{"compound": "gas-phase ligand exchange Cu(P(CH3)3)(acac) + Al(CH3)3 → Cu(P(CH3)3)(CH3) + Al(acac)(CH3)2", "system": "acac: acetylacetonate", "method": "transition-state theory with Eckart tunneling on ωB97M-V//ωB97X-D3(BJ)", "remark": "not checked against measurements; a far lower saddle may exist; overstated, as the saddle lies below the reactants", "log10 of the reaction probability per collision (100 °C, high-pressure limit)": -2.6, "log10 of the reaction probability per collision (200 °C, high-pressure limit)": -3.5, "log10 of the reaction probability per collision (300 °C, high-pressure limit)": -4.2, "log10 of the reaction probability per collision (400 °C, high-pressure limit)": -4.6}
{"compound": "gas-phase protolysis Cu(iPr-amd) + HN(CH3)2 → Cu(N(CH3)2) + HiPr-amd", "system": "HiPr-amd: N,N'-diisopropylacetamidine, iPr-amd: N,N'-diisopropylacetamidinate", "method": "transition-state theory with Eckart tunneling on ωB97M-V//ωB97X-D3(BJ)", "remark": "this method missed its lab check on rates; in ωB97M-V at 300 °C it's limited by the products' separation, so only an upper bound; overstated, as the saddle lies below the reactants; the pair may be trapped as a complex", "log10 of the reaction probability per collision (100 °C, high-pressure limit)": -10.5, "log10 of the reaction probability per collision (200 °C, high-pressure limit)": -8.0, "log10 of the reaction probability per collision (300 °C, high-pressure limit)": -6.4, "log10 of the reaction probability per collision (400 °C, high-pressure limit)": -5.3}
{"compound": "metathesis reaction RuOF4 + AlI3 → RuOF3I + AlFI2 in the gas phase", "method": "transition-state theory with Eckart tunneling on ωB97M-V//ωB97X-D3(BJ)", "remark": "not checked against measurements; in ωB97M-V at 300 °C it's limited by collisions, so only an upper bound; overstated, as the saddle lies below the reactants", "log10 of the reaction probability per collision (100 °C, high-pressure limit)": 0.0, "log10 of the reaction probability per collision (200 °C, high-pressure limit)": 0.0, "log10 of the reaction probability per collision (300 °C, high-pressure limit)": 0.0, "log10 of the reaction probability per collision (400 °C, high-pressure limit)": 0.0}
{"compound": "AlF3 + CH3C(O)OH → Al(CH3C(O)O)F2 + HF (protonolysis, gas phase)", "method": "transition-state theory with Eckart tunneling on ωB97M-V//ωB97X-D3(BJ)", "remark": "this method missed its lab check on rates; in ωB97M-V at 300 °C it's limited by collisions, so only an upper bound; overstated, as the saddle lies below the reactants; the pair may be trapped as a complex", "log10 of the reaction probability per collision (100 °C, high-pressure limit)": 0.0, "log10 of the reaction probability per collision (200 °C, high-pressure limit)": 0.0, "log10 of the reaction probability per collision (300 °C, high-pressure limit)": -0.3, "log10 of the reaction probability per collision (400 °C, high-pressure limit)": -0.7}
{"compound": "the gas-phase ligand exchange ZrHF3 + SiH4 → ZrH2F2 + SiH3F", "method": "transition-state theory with Eckart tunneling on ωB97M-V//ωB97X-D3(BJ)", "remark": "not checked against measurements", "log10 of the reaction probability per collision (100 °C, high-pressure limit)": -17.9, "log10 of the reaction probability per collision (200 °C, high-pressure limit)": -15.0, "log10 of the reaction probability per collision (300 °C, high-pressure limit)": -13.1, "log10 of the reaction probability per collision (400 °C, high-pressure limit)": -11.7}
{"compound": "Ni(dmap)2 + OH → Ni(CH3N(CH2)CH2CH(CH3)O)(dmap) + H2O in the gas phase", "system": "dmap: 1-dimethylamino-2-propoxide", "method": "transition-state theory with Eckart tunneling on ωB97M-V//ωB97X-D3(BJ) (ωB97X-V for some structures)", "remark": "not checked against measurements; overstated, as the saddle lies below the reactants", "log10 of the reaction probability per collision (100 °C, high-pressure limit)": -0.2, "log10 of the reaction probability per collision (200 °C, high-pressure limit)": -0.7, "log10 of the reaction probability per collision (300 °C, high-pressure limit)": -1.2, "log10 of the reaction probability per collision (400 °C, high-pressure limit)": -1.5}
{"compound": "gas-phase ligand exchange between Nb(N(CH3)2)5 and Al(CH3)3 yielding Nb(N(CH3)2)4(CH3) and Al(N(CH3)2)(CH3)2", "method": "transition-state theory with Eckart tunneling on ωB97M-V//ωB97X-D3(BJ)", "remark": "not checked against measurements; overstated, as the saddle lies below the reactants", "log10 of the reaction probability per collision (100 °C, high-pressure limit)": -5.2, "log10 of the reaction probability per collision (200 °C, high-pressure limit)": -5.9, "log10 of the reaction probability per collision (300 °C, high-pressure limit)": -6.3, "log10 of the reaction probability per collision (400 °C, high-pressure limit)": -6.6}
{"compound": "gas-phase abstraction Mo((CH3)3CN)2(N(CH3)2)2 + CH3 → Mo((CH3)3CN)2(CH3NCH2)(N(CH3)2) + CH4", "method": "transition-state theory with Eckart tunneling on ωB97M-V//ωB97X-D3(BJ)", "remark": "not checked against measurements", "log10 of the reaction probability per collision (100 °C, high-pressure limit)": -8.6, "log10 of the reaction probability per collision (200 °C, high-pressure limit)": -7.8, "log10 of the reaction probability per collision (300 °C, high-pressure limit)": -7.3, "log10 of the reaction probability per collision (400 °C, high-pressure limit)": -6.9}
{"compound": "gas-phase conversion of Sn(CH3)2I2 to Sn(CH3)I3 via protonolysis by HI with release of CH4", "method": "transition-state theory with Eckart tunneling on ωB97M-V//ωB97X-D3(BJ)", "remark": "this method missed its lab check on rates", "log10 of the reaction probability per collision (100 °C, high-pressure limit)": -20.7, "log10 of the reaction probability per collision (200 °C, high-pressure limit)": -17.3, "log10 of the reaction probability per collision (300 °C, high-pressure limit)": -15.0, "log10 of the reaction probability per collision (400 °C, high-pressure limit)": -13.4}
{"compound": "the gas-phase abstraction TiCpCl3 + GeH3 → TiCpCl2 + GeH3Cl", "method": "transition-state theory with Eckart tunneling on ωB97M-V//ωB97X-D3(BJ)", "remark": "not checked against measurements", "log10 of the reaction probability per collision (100 °C, high-pressure limit)": -6.0, "log10 of the reaction probability per collision (200 °C, high-pressure limit)": -5.8, "log10 of the reaction probability per collision (300 °C, high-pressure limit)": -5.6, "log10 of the reaction probability per collision (400 °C, high-pressure limit)": -5.5}
{"compound": "metathesis reaction GeCl(CH3)3 + Al(CH3)3 → Ge(CH3)4 + Al(CH3)2Cl in the gas phase", "method": "transition-state theory with Eckart tunneling on ωB97M-V//ωB97X-D3(BJ)", "remark": "not checked against measurements", "log10 of the reaction probability per collision (100 °C, high-pressure limit)": -15.0, "log10 of the reaction probability per collision (200 °C, high-pressure limit)": -13.0, "log10 of the reaction probability per collision (300 °C, high-pressure limit)": -11.8, "log10 of the reaction probability per collision (400 °C, high-pressure limit)": -10.8}
{"compound": "the gas-phase protolysis Si(CH3)4 + N2H4 → Si(CH3)3(NHNH2) + CH4", "method": "transition-state theory with Eckart tunneling on ωB97M-V//ωB97X-D3(BJ)", "remark": "this method missed its lab check on rates", "log10 of the reaction probability per collision (100 °C, high-pressure limit)": -33.6, "log10 of the reaction probability per collision (200 °C, high-pressure limit)": -27.5, "log10 of the reaction probability per collision (300 °C, high-pressure limit)": -23.5, "log10 of the reaction probability per collision (400 °C, high-pressure limit)": -20.6}
{"compound": "the gas-phase abstraction SnCl4 + GeH3 → SnCl3 + GeH3Cl", "method": "transition-state theory with Eckart tunneling on ωB97M-V//ωB97X-D3(BJ)", "log10 of the reaction probability per collision (100 °C, high-pressure limit)": -5.2, "log10 of the reaction probability per collision (200 °C, high-pressure limit)": -4.7, "log10 of the reaction probability per collision (300 °C, high-pressure limit)": -4.3, "log10 of the reaction probability per collision (400 °C, high-pressure limit)": -4.1}
{"compound": "gas-phase reaction WCl5 + SiH3OH → W(OSiH3)Cl4 + HCl", "system": "second reactant: a molecular model of a lone silanol, in its smallest model; surface modeled: silica", "method": "transition-state theory with Eckart tunneling on ωB97M-V//ωB97X-D3(BJ)", "remark": "not checked against measurements; strong spin-orbit coupling is left out", "log10 of the reaction probability per collision (100 °C, high-pressure limit)": -4.8, "log10 of the reaction probability per collision (200 °C, high-pressure limit)": -4.9, "log10 of the reaction probability per collision (300 °C, high-pressure limit)": -4.9, "log10 of the reaction probability per collision (400 °C, high-pressure limit)": -4.9}
{"compound": "gas-phase oxidative addition of CH3CH2I to the N,N'-dimethylacetamidinate complex Ir(Me-amd)(CO)2, forming Ir(Me-amd)(C2H5)I(CO)2", "system": "Me-amd: N,N'-dimethylacetamidinate", "method": "transition-state theory with Eckart tunneling on ωB97M-V//ωB97X-D3(BJ)", "remark": "this method missed its lab check on rates; may be far slower at low pressure; backside and radical paths weren't searched", "log10 of the reaction probability per collision (100 °C, high-pressure limit)": -29.2, "log10 of the reaction probability per collision (200 °C, high-pressure limit)": -24.3, "log10 of the reaction probability per collision (300 °C, high-pressure limit)": -21.1, "log10 of the reaction probability per collision (400 °C, high-pressure limit)": -18.8}
{"compound": "the gas-phase protolysis Ga(C2H5)2(OH) + H2O → Ga(C2H5)(OH)2 + C2H6", "method": "transition-state theory with Eckart tunneling on ωB97M-V//ωB97X-D3(BJ)", "remark": "this method missed its lab check on rates", "log10 of the reaction probability per collision (100 °C, high-pressure limit)": -11.7, "log10 of the reaction probability per collision (200 °C, high-pressure limit)": -10.3, "log10 of the reaction probability per collision (300 °C, high-pressure limit)": -9.3, "log10 of the reaction probability per collision (400 °C, high-pressure limit)": -8.5}
{"compound": "gas-phase abstraction Rh(MeCp)(chd) + NH2 → Rh(cyclo[CH2CHCHCHCHCH])(MeCp) + NH3", "system": "chd: 1,3-cyclohexadiene", "method": "transition-state theory with Eckart tunneling on ωB97M-V//ωB97X-D3(BJ)", "remark": "not checked against measurements; overstated, as the saddle lies below the reactants", "log10 of the reaction probability per collision (100 °C, high-pressure limit)": -4.6, "log10 of the reaction probability per collision (200 °C, high-pressure limit)": -4.5, "log10 of the reaction probability per collision (300 °C, high-pressure limit)": -4.5, "log10 of the reaction probability per collision (400 °C, high-pressure limit)": -4.4}